## RuCl₂(CO)₂ + CH₄ → RuH(CH₃)Cl₂(CO)₂ (gas phase, oxidative addition)
PBE0-D3(BJ)//ωB97X-D3(BJ) results
remark: the same calculation in ωB97M-V missed its lab check on activation energies; a lower saddle may exist
relative enthalpy ΔH of the singlet TS in step 1 of 2 at 298 K (separated reactants as zero): 16.8 kJ mol⁻¹

## gas-phase formation of PtF₄I₂ and HF from PtF₅I and HI by protonolysis
ωB97M-V//ωB97X-D3(BJ) results
remark: this method missed its lab check on activation energies; a lower saddle may exist; one step's saddle wasn't found in DFT; strong spin-orbit coupling is left out
H(TS) − H(separated reactants) at 298 K for triplet step 2 of 2: -161.8 kJ mol⁻¹

## the gas-phase ligand exchange ReF6 + Al(CH3)2Cl → ReClF5 + Al(CH3)2F
ωB97M-V//ωB97X-D3(BJ) results
remark: not checked against measurements; strong spin-orbit coupling is left out
H(TS) − H(separated reactants) at 298 K, doublet path, step 1 of 2: -1.0 kJ mol⁻¹

## gas-phase reaction of CpMo(CO)2(allyl) with GeH₄ to give CpMo(CO)2H and GeH₃CH₂CHCH₂
PW6B95-D3(BJ)//ωB97X-D3(BJ) results
remark: not checked against measurements
relative enthalpy ΔH of the singlet TS in step 2 of 2 at 298 K (separated reactants as zero): 159.0 kJ mol⁻¹

## IrCl₃ + N₂H₄ → Ir(NH₂)₂Cl₃ (gas phase, oxidative addition)
PBE0-D3(BJ)//ωB97X-D3(BJ) results
remark: the same calculation in ωB97M-V missed its lab check on activation energies; DFT didn't confirm the whole path; part of the path wasn't followed, so the barrier may be higher; strong spin-orbit coupling is left out
relative enthalpy ΔH of the singlet TS in step 2 of 2 at 298 K (separated reactants as zero): -138.7 kJ mol⁻¹

## vapor-phase conversion of In(CH₃)₃ and TiCl₄ into In(CH₃)₂Cl and Ti(CH₃)Cl₃ by exchange of ligands
PBE0-D3(BJ)//ωB97X-D3(BJ) results
remark: not checked against measurements; part of the path wasn't followed, so the barrier may be higher
ΔH‡ (298 K, singlet, vs. separated reactants): 0.7 kJ mol⁻¹

## gas-phase ligand exchange MoCp2Cl2 + AlH3 → MoHCpCl2 + AlH2Cp
PBE0-D3(BJ)//ωB97X-D3(BJ) results
remark: not checked against measurements
relative enthalpy ΔH of the singlet TS in step 1 of 2 at 298 K (separated reactants as zero): 67.3 kJ mol⁻¹

## the gas-phase ligand exchange Rh(CH2CHCH2)(CO)2 + SiCl(CH3)3 → RhCl(CO)2 + Si(CH2CHCH2)(CH3)3
r2SCAN-D4//ωB97X-D3(BJ) results
remark: not checked against measurements
relative enthalpy ΔH of the singlet TS in step 2 of 2 at 298 K (separated reactants as zero): 108.0 kJ mol⁻¹

## Mo(CH₂CHCHCH₂)₂ + H₂ → MoH₂(CH₂CHCHCH₂)₂ (gas phase, oxidative addition)
PBE0-D3(BJ)//ωB97X-D3(BJ) results
remark: the same calculation in ωB97M-V missed its lab check on activation energies; a lower saddle may exist
H(TS) − H(separated reactants) at 298 K for triplet step 1 of 2: -2.1 kJ mol⁻¹

## gas-phase ligand exchange Ir(EtCp)(CO)2 + AlCl3 → IrCl(CO)2 + Al(EtCp)Cl2
PBE0-D3(BJ)//ωB97X-D3(BJ) results
remark: not checked against measurements
relative enthalpy ΔH of the singlet TS in step 2 of 2 at 298 K (separated reactants as zero): 17.8 kJ mol⁻¹

## gas-phase formation of Ge(NH₂)₄ and HCl from GeCl(NH₂)₃ and NH₃ by protonolysis
PW6B95-D3(BJ)//ωB97X-D3(BJ) results
remark: the same calculation in ωB97M-V missed its lab check on activation energies
relative enthalpy ΔH of the singlet TS in step 1 of 2 at 298 K (separated reactants as zero): 21.7 kJ mol⁻¹

## vapor-phase conversion of RhF₆ and Zn(C₂H₅)₂ into Rh(C₂H₅)F₅ and Zn(C₂H₅)F by exchange of ligands
PBE0-D3(BJ)//ωB97X-D3(BJ) results
remark: not checked against measurements
transition-state enthalpy at 298 K relative to the separated reactants, quartet path, step 2 of 2: -356.3 kJ mol⁻¹